Simulation summary

When shear displacement of 1/6[11-2] across the (111) slip plane in Au1 Cu1 (P4/mmm) is calculated with RPBE on r2SCAN geometries (remark: not checked against measurements), the GSFE at full slip (normal relaxation only) is 175 mJ/m².